crystal & theory & smallest cross-interface atomic separation [Å] \\
\hline
I-43m Ca4Al6O13(100) on F-43m SiC(100) & r2SCAN+rVV10 & 1.61 \\